1. Na2TlPO4 [I-42m]: PBEsol V/N 14.5 Å3/atom
2. cubic RhVSb [F$\bar{4}$3m], (110) surface, thickness t = 4.2 Å: HSE06 density of electronic states g(E) within roughly 0.2 eV on either side of the Fermi level 0.649 states/eV per atom, spin polarization around the Fermi energy 5.95 %, largest on-site spin moment 2.061 μ_B
3. rhombohedral Sn$_2$O$_3$ (tin sesquioxide) [R$\bar{3}$]: r2SCAN+rVV10 hole effective mass (harmonic mean over directions) 0.653 m_e
4. rhombohedral RhSrBaGe [R3m], (11$\bar{2}$0) surface, thickness t = 6.5 Å: HSE06 (remark: doubtful: it includes the strain energy of another functional's geometry) surface formation energy 0.56 J/m²
5. orthorhombic Pb$_2$GeSe$_4$ [Ama2]: r2SCAN V/N 28.7 Å3/atom
6. orthorhombic Al$_6$Ag$_5$InTi$_4$ [Fmmm]: r2SCAN calculated VBM–CBM gap 0.00 eV
7. monoclinic CuNiRu$_2$ [P2/m], neutral Ni antisite on the Cu site (NiCu), 32 atoms per supercell, pure elements as reference: r2SCAN+rVV10 formation enthalpy -0.32 eV
8. tetragonal Sn$_3$Ag$_4$Ba$_2$Ge [P$\bar{4}$m2], neutral native Ge interstitial (Ge$_\text{i}$), 30 atoms/cell: PBEsol density of electronic states g(E) within roughly 0.4 eV on either side of the Fermi level 0.443 states/eV per atom
9. triclinic Pb$_7$Se$_2$Te$_5$ [P$\bar{1}$], neutral interstitial Li atom (Li$_\text{i}$), 28 atoms/cell: r2SCAN calculated largest energy gap near the Fermi level 0.911 eV, calculated gap between the highest occupied and lowest unoccupied levels 0.000 eV
10. tetragonal Ni$_4$YP$_2$ [P4$_2$/mnm], (001) surface, thickness t = 8.9 Å: MVS calculated VBM–CBM gap 0.00 eV
11. trigonal In$_6$MgCa$_2$ [P$\bar{3}$m1], (11$\bar{2}$0) surface, thickness t = 9.6 Å: TM density of electronic states g(E) within roughly 0.2 eV on either side of the Fermi level 0.568 states/eV per atom
12. trigonal Ru$_2$PbBaO$_6$ [P3m1]: PBEsol density of electronic states g(E) within roughly 0.4 eV on either side of the Fermi level 0.574 states/eV per atom